We ran r2SCAN+D3(BJ)-ATM on As_{C} in hexagonal AlCOY (P6_3mc, hexagonal) (1 of 8 replaced) and found that its substitutional energy is 0.38 eV.
We ran vdW-DF2 on a (11-20) slab of BaPdAs (barium palladium arsenide) (about 9 Å thick, with platinum in place of the outermost palladium) and found that its near-Fermi-level density of states (DOS, window half-width ≈ 0.2 eV) is 0.829 states/eV per atom.
We ran HISS on tetragonal GaIn2P2Sb(100) surface (I-4m2, tetragonal) (4.2 Å thin film) and found that its calculated energy gap is 1.44 eV.
When Fe_{Os} in orthorhombic osmium tetrabromide (OsBr4) (Cmmm, orthorhombic) (1 of 6 replaced) is calculated with rev-vdW-DF2 (remark: doubtful: the moment doesn't fit the electron count, so bands are partly filled on this k-mesh), the net spin magnetisation per cell is 1.787 μB and the largest on-site spin moment is 3.166 μB.
We ran r²SCAN on Zn_{Ge}^{0} in hexagonal Ca3ZnAl3Ge2 (calcium zinc aluminum germanide) (P-62m, hexagonal) (supercell size: 27 atoms) and found that its mean outward relaxation of the nearest neighbours around the defect is -0.010 Å and its maximum atomic displacement in the host lattice is 0.051 Å.
When V_{Zn}^{0} (site 1 of 2) in monoclinic Cd2Hg3Zn2Te7 (cadmium mercury zinc telluride) (Cm, monoclinic) (supercell size: 42 atoms, reference: pure elements) is calculated with r2SCAN+D3(BJ)+SOC (remark: doubtful: it includes the strain energy of another functional's geometry), the ΔEf is 2.16 eV.
We ran LAK on Ag4CdHgBr8 (Amm2) (remark: doubtful: it includes the strain energy of another functional's geometry) and found that its E_form is -0.78 eV atom⁻¹.
We ran HSE06 on a (11-20) film of Cs2KI3 (about 10 Å thick ({110} on the underlying cubic axes), with Na for the outermost Cs) and found that its calculated minimum vertical band gap is 3.946 eV.
We ran PET-MAD-S 1.6+D3(BJ) (machine-learned potential) on V_{Zn}^{0} (site 1 of 3) in trigonal ordered Mg0.125Zn0.875S (P3m1, trigonal) (supercell size: 32 atoms, reference: pure elements) and found that its ΔEf is 4.99 eV.
When orthorhombic MgSe4TeZn4(010) surface (Imm2, orthorhombic) (8.2 Å thin film) is calculated with PET-OMat-S (machine-learned potential), the specific surface energy is 0.30 J/m².
When monoclinic CsPdBr3 (cesium palladium bromide) (C2/c, monoclinic) is calculated with PET-OMAD-S (machine-learned potential), the compression modulus is 10 GPa.
When WMo8 (I4/mmm) is calculated with r²SCAN, the near-Fermi-level density of states (DOS, window half-width ≈ 0.4 eV) is 0.579 states/eV per atom.
When a (100) slab of tetragonal Nb6MoCr intermetallic (I4/mmm, tetragonal) (6.8 Å thin film) is calculated with PBEsol, the near-Fermi-level density of states (DOS, window half-width ≈ 0.2 eV) is 1.184 states/eV per atom, the spin polarisation of the electronic states near the Fermi level is -1.29 % and the largest on-site spin moment is 1.515 μB.
We ran PBEsol+DMFT on Te_{S} (next to 1 Cu and 3 Ti) in rhombohedral Cu2Ti3CrS8 (copper titanium chromium sulfide) (R-3m, rhombohedral) (1 of 16 replaced) (remark: not the ground state) and found that its largest persistent d-electron local moment in the paramagnet is 3.293 μB and its max. d-shell μ_inst is 3.503 μB.
When monoclinic Al10Cu2FeLa2Mo (C2, monoclinic) is calculated with r²SCAN, the near-Fermi-level density of states (DOS, window half-width ≈ 0.4 eV) is 0.430 states/eV per atom and the spin polarisation of the electronic states near the Fermi level is -10.05 %.
We ran PBEsol+D3 on a (010) slab of orthorhombic SrMg2O3 (strontium magnesium oxide) (Immm, orthorhombic) (8.3 Å thin film) and found that its E_vac − E_VBM is 4.21 eV.
We ran r2SCAN+SOC on a (11-20) slab of rhombohedral Ba2PdGe (barium palladium germanide) (R3m, rhombohedral) (9.0 Å thin film) (remark: doubtful: it includes the strain energy of another functional's geometry) and found that its specific surface energy is 0.57 J/m².
We ran HSE06+D3 on a freestanding sheet of monoclinic PbMnBr4 (lead manganese bromide) (P2/m, monoclinic) (layer number N = 1) and found that its average distance from each atom to its closest neighbor is 2.772 Å, its thickness d from the bottommost to the topmost atom is 3.237 Å, its a is 4.095 Å and its b lattice parameter is 7.356 Å.
When In substituting for Nb in Sr2AlNbO6 (Fm-3m) (1 in 4) is calculated with r²SCAN, the largest on-site spin moment is 0.156 μB.
We ran r²SCAN on the (100) surface of KSnBr3 (Cmcm) (6.4 Å film) and found that its electron affinity (EA) is 2.84 eV.
When tetragonal Ba2CrFO3(100) surface (P4/nmm, tetragonal) (7.9 Å thin film) is calculated with PET-OMat-S (machine-learned potential), the specific surface energy is 0.75 J/m².
We ran HISS on the (001) surface of BaAg2GeS4 (I222) (11.9 Å film) and found that its calculated energy gap is 2.80 eV. When bulk BaAg2GeS4 (tetragonal, I-42m) is measured, the band gap is 2.02 eV.
When Zn substituting for In in Ti5In2N3 (R-3m) (1 in 8) is calculated with N12, the near-Fermi-level density of states (DOS, window half-width ≈ 0.4 eV) is 0.528 states/eV per atom.
When a neutral Mg-on-Ga antisite (site 2 of 2) in Mg2Ga (P31m) (54-atom cell) is calculated with rVV10 (remark: doubtful: the cells may differ in a second way, such as a distortion that only some of them made, so their differences needn't come from the stated change), the near-Fermi-level density of states (DOS, window half-width ≈ 0.4 eV) is 0.354 states/eV per atom.